DFT results

Q: What does HSE give for a substitutional fluorine impurity at the oxygen site in Sn₃O₄ (tin oxide) in P4₂/mbc, No. 135 (Wyckoff site 8g, x = 0.33, y = 0.83, z = 0.25)?
A: The trap level Et − Ev (+/-) is 1.72 eV and the trap depth Ec − Et (+/-) is 0.64 eV.